Computed values

At the HSE06 level, ordered Ge0.2Si0.8 (space group I4_1/a) shows a calculated least direct gap of 1.86 eV. At the HSE06+D3 level, tungsten trifluoride (space group Pm-3m) shows a calculated least direct gap of 3.85 eV and a density of 5.89 g/cm³.